First-principles data

Compound & Space group & Functional & Result \\
\hline
AsSeS & C2/m, no. 12 & HSE06 hybrid DFT & calculated direct band gap 0.91 eV; calculated band gap with SOC 0.54 eV \\
Hg$_3$(BH$_4$)$_2$Te$_2$ & I2$_1$3, no. 199 & HSE06 hybrid DFT & calculated direct band gap 3.27 eV \\
MgNiRuO4 & Imma & r2SCAN+U & calculated direct band gap 0.56 eV \\
Ba$_4$IrO$_6$(O$_2$) & C2/m, no. 12 & HSE06 hybrid DFT & calculated direct band gap 2.01 eV \\